Simulation summary

Within HSE06, a silver-for-manganese substitution in orthorhombic Al6Mn (on 1 of 6 sublattice sites) is found to have a substitutional energy of 0.43 eV.
A cobalt-for-rhodium substitution in PtRhV6 [Pm-3, No. 200] (on 1 of 4 sublattice sites) was studied in TPSS (remark: doubtful: it includes the strain energy of another functional's geometry), where its substitutional energy equals 0.59 eV.
Within HSE06, Cr substituting for Ni in NiSi2 [Fm-3m] (1 in 16) (remark: doubtful) is found to have a substitutional energy of 1.09 eV.
Cd substituting for In (13-fold site) in In8GaSn6 [R-3] (1 in 16) was studied in HSE06, where its substitutional energy equals 0.05 eV.
A germanium-for-silicon substitution in Al3Fe2Si [Fd-3m, No. 227] (on 1 of 4 sublattice sites) was studied in HSE06, where its substitutional energy equals 1.03 eV.
Within r2SCAN, an arsenic-for-sulfur substitution (site 4 of 4) in weissbergite (TlSbS2) (on 1 of 16 sublattice sites) (remark: doubtful: it includes the strain energy of another functional's geometry) is found to have a substitutional energy of 1.97 eV.
Within HSE06, Hf substituting for Sc (site 1 of 3) in YSc3Cu4 [P4/mmm] (1 in 12) is found to have a substitutional energy of 0.52 eV.
Within rMS-RPBEl, Pb substituting for Bi in BaPd4Bi2 [P42/mnm] (1 in 8) (remark: doubtful: it includes the strain energy of another functional's geometry) is found to have a substitutional energy of 0.25 eV.
Within r2SCAN+rVV10, a nickel-for-palladium substitution in Ga5Pd [I4/mcm, No. 140] (on 1 of 4 sublattice sites) (remark: doubtful: it includes the strain energy of another functional's geometry) is found to have a substitutional energy of 0.40 eV.
A chromium-for-silicon substitution in Heusler Fe2MnSi (on 1 of 8 sublattice sites) was studied in PBEsol, where its substitutional energy equals 2.16 eV.
Ag substituting for W in MnP-type WP [Pnma] (1 in 16) was studied in optB88-vdW (remark: doubtful: it includes the strain energy of another functional's geometry), where its substitutional energy equals 1.95 eV.
Within MS1, a carbon-for-nitrogen substitution (next to 6 Nb) in MoNb3N4 [P-6m2, No. 187] (on 1 of 16 sublattice sites) (remark: doubtful: it includes the strain energy of another functional's geometry) is found to have a substitutional energy of 1.00 eV.
A lead-for-gallium substitution in GaTi4GeN2 [P-6m2, No. 187] (on 1 of 4 sublattice sites) was studied in rev-vdW-DF2 (remark: doubtful: it includes the strain energy of another functional's geometry), where its substitutional energy equals 1.27 eV.
A lithium-for-titanium substitution in AlB2-type TiB2 [P6/mmm, No. 191] (on 1 of 8 sublattice sites) was studied in HSE06, where its substitutional energy equals 3.76 eV.
Within r2SCAN, a tungsten-for-platinum substitution in fluorite-type Al2Pt (on 1 of 8 sublattice sites) is found to have a substitutional energy of 5.32 eV.
Hf substituting for V in TiV4W [F-43m] (1 in 16) was studied in PBEsol, where its substitutional energy equals 1.32 eV.
A carbon-for-nitrogen substitution in Ga4NP2As [Cm, No. 8] (on 1 of 4 sublattice sites) was studied in PBEsol, where its substitutional energy equals 1.84 eV.
Si substituting for P (next to 3 Nb and 3 Ta) in Ta2Nb4As3P3 [C2] (1 in 9) was studied in r2SCAN+D3(BJ)-ATM, where its substitutional energy equals 1.63 eV.
Within r2SCAN+rVV10, a cadmium-for-indium substitution (next to 4 P) in ordered In0.5Ga0.5P0.75As0.25 [Cm, No. 8] (on 1 of 8 sublattice sites) is found to have a substitutional energy of 1.02 eV.
A molybdenum-for-titanium substitution in Al4Cu2Ti [R3m, No. 160] (on 1 of 4 sublattice sites) was studied in vdW-DF3-opt2 (remark: doubtful: it includes the strain energy of another functional's geometry), where its substitutional energy equals 0.12 eV.
A tin-for-silicon substitution (site 1 of 3) in TiFe4Si3 [P4/mmm, No. 123] (on 1 of 12 sublattice sites) was studied in HSE06, where its substitutional energy equals 3.21 eV.
A nitrogen-for-oxygen substitution (site 1 of 4) in Ru3Ba4O10 [Cmce, No. 64] (on 1 of 20 sublattice sites) was studied in r2SCAN, where its substitutional energy equals 2.52 eV.
A tellurium-for-sulfur substitution in GaAg2CaS4 [I-42m, No. 121] (on 1 of 16 sublattice sites) was studied in r2SCAN, where its substitutional energy equals 0.83 eV.
Within PBEsol, a lead-for-indium substitution in a sheet of InSbSe3 (on 1 of 4 sublattice sites) is found to have a substitutional energy of 0.66 eV.
Aluminum on a lattice site in hcp Ni [P6_3/mmc, No. 194] (on 1 of 36 sublattice sites) was studied in PBEsol (remark: doubtful), where its substitutional energy equals -1.65 eV.
Within PBEsol, Br substituting for O (4-fold site) in Ti4O5 [I4/m] (1 in 20) is found to have a substitutional energy of 5.66 eV.
S substituting for As in In4PAsSb2 [Amm2] (1 in 4) was studied in r2SCAN+SOC, where its substitutional energy equals 0.01 eV.
Within HSE06, Te substituting for S (site 1 of 2) in Sc4SiS3 [I4/mmm] (1 in 12) is found to have a substitutional energy of 2.16 eV.
Within r2SCAN, a tellurium-for-sulfur substitution (next to 2 Al) in AlAcS3 [C2/m, No. 12] (on 1 of 18 sublattice sites) is found to have a substitutional energy of 2.12 eV.
Within r2SCAN, a copper-for-nickel substitution (next to 5 Co, 4 Ni and 3 Pd) in Ni3Pd3Co4 [Cm, No. 8] (on 1 of 9 sublattice sites) is found to have a substitutional energy of 0.11 eV.
A phosphorus-for-selenium substitution (site 1 of 3) in Cu3SbSe4 [Pmn2_1, No. 31] (on 1 of 16 sublattice sites) was studied in PBEsol, where its substitutional energy equals 0.49 eV.
V substituting for Mn in Hf2MnFeIr2Al2 [P-4m2] (1 in 4) was studied in r2SCAN, where its substitutional energy equals -0.37 eV.